First-principles data

an isolated pair of neutral I and Tl atoms, lowest electronic state found, spin-unrestricted by scalar-relativistic MP2 (remark: unlike r2SCAN's) => net unpaired electron count at an internuclear distance of 0.7 Å 0.00, net unpaired electron count at an internuclear distance of 0.9 Å 2
free pair of neutral silicon and arsenic atoms, spin-polarized (unrestricted), lowest state found by scalar-relativistic r²SCAN => net unpaired electron count at an internuclear distance of 0.5 Å 1, net unpaired electron count at an internuclear distance of 0.6 Å 1, net unpaired electron count at an internuclear distance of 0.7 Å 1, net unpaired electron count at an internuclear distance of 0.8 Å 1, net unpaired electron count at an internuclear distance of 0.9 Å 1, net unpaired electron count at an internuclear distance of 1 Å 1
free pair of neutral sulfur and selenium atoms, spin-polarized (unrestricted), lowest state found by scalar-relativistic ωB97M-V (remark: unlike r2SCAN's) => net unpaired electron count at an internuclear distance of 0.35 Å 2
free pair of neutral zinc and xenon atoms, spin-polarized (unrestricted), lowest state found by scalar-relativistic PBE0 (remark: unlike r2SCAN's) => net unpaired electron count at an internuclear distance of 0.6 Å 2, net unpaired electron count at an internuclear distance of 0.7 Å 0.00
free pair of neutral lithium and rhenium atoms, spin-polarized (unrestricted), lowest state found by scalar-relativistic r²SCAN => net unpaired electron count at an internuclear distance of 2.2 Å 4
free pair of neutral iron and palladium atoms, spin-polarized (unrestricted), lowest state found by scalar-relativistic MP2 (remark: unlike r2SCAN's) => net unpaired electron count at an internuclear distance of 1.3 Å 0.00, net unpaired electron count at an internuclear distance of 1.4 Å 2
an isolated pair of neutral O and Tc atoms, lowest electronic state found, spin-unrestricted by scalar-relativistic CCSD(T) (remark: unlike r2SCAN's) => net unpaired electron count at an internuclear distance of 1.5 Å 1
free pair of neutral aluminum and chlorine atoms, spin-polarized (unrestricted), lowest state found by scalar-relativistic Hartree-Fock (remark: unlike r2SCAN's) => net unpaired electron count at an internuclear distance of 0.6 Å 0.00
free pair of neutral tellurium and barium atoms, spin-polarized (unrestricted), lowest state found by scalar-relativistic CCSD(T) (remark: unlike r2SCAN's) => net unpaired electron count at an internuclear distance of 0.6 Å 4, net unpaired electron count at an internuclear distance of 1.6 Å 0.00
free pair of neutral krypton and cesium atoms, spin-polarized (unrestricted), lowest state found by scalar-relativistic r²SCAN => net unpaired electron count at an internuclear distance of 2.4 Å 1, net unpaired electron count at an internuclear distance of 2.6 Å 1, net unpaired electron count at an internuclear distance of 2.8 Å 1, net unpaired electron count at an internuclear distance of 3 Å 1, net unpaired electron count at an internuclear distance of 3.25 Å 1, net unpaired electron count at an internuclear distance of 3.5 Å 1
an isolated pair of neutral Rb and Y atoms, lowest electronic state found, spin-unrestricted by scalar-relativistic ωB97M-V (remark: unlike r2SCAN's) => net unpaired electron count at an internuclear distance of 0.3 Å 2, net unpaired electron count at an internuclear distance of 1.2 Å 2, net unpaired electron count at an internuclear distance of 1.3 Å 2, net unpaired electron count at an internuclear distance of 1.4 Å 2, net unpaired electron count at an internuclear distance of 1.5 Å 2
an isolated pair of neutral N and Ni atoms, lowest electronic state found, spin-unrestricted by scalar-relativistic MP2 (remark: unlike r2SCAN's) => net unpaired electron count at an internuclear distance of 1.2 Å 1, net unpaired electron count at an internuclear distance of 1.3 Å 1, net unpaired electron count at an internuclear distance of 1.4 Å 1
free pair of neutral fluorine and aluminum atoms, spin-polarized (unrestricted), lowest state found by scalar-relativistic PBE0 (remark: unlike r2SCAN's) => net unpaired electron count at an internuclear distance of 0.1 Å 4
free pair of neutral yttrium and rhenium atoms, spin-polarized (unrestricted), lowest state found by scalar-relativistic Hartree-Fock (remark: unlike r2SCAN's) => net unpaired electron count at an internuclear distance of 1.6 Å 2, net unpaired electron count at an internuclear distance of 2 Å 4, net unpaired electron count at an internuclear distance of 2.2 Å 4
free pair of neutral titanium and molybdenum atoms, spin-polarized (unrestricted), lowest state found by scalar-relativistic ωB97M-V (remark: unlike r2SCAN's) => net unpaired electron count at an internuclear distance of 0.45 Å 0.00
an isolated pair of neutral W and Bi atoms, lowest electronic state found, spin-unrestricted by scalar-relativistic r²SCAN => net unpaired electron count at an internuclear distance of 0.5 Å 1, net unpaired electron count at an internuclear distance of 0.6 Å 1, net unpaired electron count at an internuclear distance of 0.7 Å 1, net unpaired electron count at an internuclear distance of 0.8 Å 1, net unpaired electron count at an internuclear distance of 0.9 Å 1, net unpaired electron count at an internuclear distance of 1 Å 1
an isolated pair of neutral Li and Nb atoms, lowest electronic state found, spin-unrestricted by scalar-relativistic r²SCAN => net unpaired electron count at an internuclear distance of 0.8 Å 0.00, net unpaired electron count at an internuclear distance of 0.9 Å 0.00, net unpaired electron count at an internuclear distance of 1 Å 0.00, net unpaired electron count at an internuclear distance of 1.1 Å 0.00, net unpaired electron count at an internuclear distance of 1.2 Å 0.00, net unpaired electron count at an internuclear distance of 1.3 Å 2
free pair of neutral calcium and iron atoms, spin-polarized (unrestricted), lowest state found by scalar-relativistic r²SCAN => net unpaired electron count at an internuclear distance of 1.8 Å 2, net unpaired electron count at an internuclear distance of 2.2 Å 4
an isolated pair of neutral K and Cu atoms, lowest electronic state found, spin-unrestricted by scalar-relativistic r²SCAN => net unpaired electron count at an internuclear distance of 1.8 Å 0.00, net unpaired electron count at an internuclear distance of 2 Å 0.00, net unpaired electron count at an internuclear distance of 2.2 Å 0.00
free pair of neutral fluorine and zirconium atoms, spin-polarized (unrestricted), lowest state found by scalar-relativistic r²SCAN => net unpaired electron count at an internuclear distance of 0.45 Å 1, net unpaired electron count at an internuclear distance of 0.5 Å 1, net unpaired electron count at an internuclear distance of 0.6 Å 1, net unpaired electron count at an internuclear distance of 0.7 Å 3, net unpaired electron count at an internuclear distance of 0.8 Å 3, net unpaired electron count at an internuclear distance of 0.9 Å 3
free pair of neutral sulfur and bromine atoms, spin-polarized (unrestricted), lowest state found by scalar-relativistic LDA (remark: unlike r2SCAN's) => net unpaired electron count at an internuclear distance of 0.5 Å 3
free pair of neutral technetium and silver atoms, spin-polarized (unrestricted), lowest state found by scalar-relativistic MP2 (remark: less sure, as one determinant describes the pair poorly; unlike r2SCAN's) => net unpaired electron count at an internuclear distance of 1.4 Å 0.00, net unpaired electron count at an internuclear distance of 2.4 Å 6
free pair of neutral carbon and niobium atoms, spin-polarized (unrestricted), lowest state found by scalar-relativistic ωB97M-V (remark: unlike r2SCAN's) => net unpaired electron count at an internuclear distance of 0.3 Å 1, net unpaired electron count at an internuclear distance of 0.35 Å 1, net unpaired electron count at an internuclear distance of 0.4 Å 1, net unpaired electron count at an internuclear distance of 0.45 Å 1, net unpaired electron count at an internuclear distance of 0.5 Å 1
free pair of neutral manganese and bismuth atoms, spin-polarized (unrestricted), lowest state found by scalar-relativistic LDA (remark: unlike r2SCAN's) => net unpaired electron count at an internuclear distance of 1.2 Å 0.00, net unpaired electron count at an internuclear distance of 1.3 Å 0.00, net unpaired electron count at an internuclear distance of 1.4 Å 2, net unpaired electron count at an internuclear distance of 1.5 Å 4, net unpaired electron count at an internuclear distance of 1.6 Å 2, net unpaired electron count at an internuclear distance of 1.8 Å 2